Computed values

Within r²SCAN+rVV10, the reaction HfCp2Cl2 → Hf(C5H5)2Cl* + Cl* (HfCp2Cl2 = dichlorobis(cyclopentadienyl)hafnium) at a full inhibitor layer of bis(dimethylamino)dimethylsilane (bound by SiMe2(NMe2)2 → SiC6H17N2* + ½ H2; 1.9 per nm²), less one molecule per cell, on bare Ru(0001) (1.57 nm² cell) (remark: not checked against measurements) is found to have an E(adsorbed products) − E(separated reactants) of -1.16 eV.
Within HSE06-D3(BJ)//r²SCAN+rVV10, the reaction aniline → NHPh* + H* (by N-H scission, opening one of the surface's Si-O bonds) on amorphous SiO<sub>2</sub> slab bearing 4.1 surface Si-CH<sub>3</sub> groups per nm² (in-plane cell area 1.45 nm²) (remark: not checked against measurements; may include the release of crowding strain; one patch of a glass that a learned potential made; the slab may have a lower form) is found to have an E(adsorbed products) − E(separated reactants) of -0.54 eV.
Within RPBE//rev-vdW-DF2, the reaction O2* → 2 O* on W(110) (remark: not checked against measurements) is found to have a Δ<sub>r</sub>E for separately adsorbed species of -6.43 eV.
Within optB88-vdW//rev-vdW-DF2, Mo(C<sub>2</sub>H<sub>5</sub>)F* → Mo(C<sub>2</sub>H<sub>5</sub>)* + F* on Mo(110) (remark: this method puts whole depositions too far uphill) is found to have a Δ<sub>r</sub>E for separately adsorbed species of 0.52 eV.
CH<sub>3</sub>N(C)CH<sub>2</sub>CCH<sub>2</sub>* → CH<sub>3</sub>N(C)CH<sub>2</sub>CCH* + H* on Ni(111) was studied in r²SCAN+rVV10//rev-vdW-DF2 (remark: not checked against measurements), where its Δ<sub>r</sub>E for separately adsorbed species equals -0.75 eV.
Within RPBE//rev-vdW-DF2, the surface step CH<sub>2</sub>CHC* + O* → CHCHC* + OH* on the (111) face of iridium (remark: not checked against measurements) is found to have a Δ<sub>r</sub>E for separately adsorbed species of 0.40 eV.
the reaction CH3CH(CH3)OH* → CH3CH(CH3)O* + H* on Rh(111) was studied in rev-vdW-DF2 (remark: not checked against measurements), where its Δ<sub>r</sub>E for separately adsorbed species equals -0.29 eV.
The reaction Si(nPr)Cl3 → SiC3H7Cl2* + Cl* (Si(nPr)Cl3 = trichloro(propyl)silane) on clean (111) facet of Cu (in-plane cell area 0.88 nm²) was studied in optB88-vdW//r²SCAN+rVV10 (remark: not checked against measurements), where its E(adsorbed products) − E(separated reactants) equals -1.04 eV.
Within HSE06-D3(BJ)//r²SCAN+rVV10, the reaction SiCl2* → SiCl* + Cl* (decomposition of an adsorbed fragment; the group's Cl moves to a surface Si atom that is bonded to its site) bridging neighbouring atoms of two dimers in one row (Si and Si) on clean Si(001)-(2×1) apart from the reaction site (in-plane supercell area 2.36 nm²) (remark: not checked against measurements; a state with two lone dangling bonds may have a lower, spin-polarized form) is found to have an energy of reaction of -0.26 eV.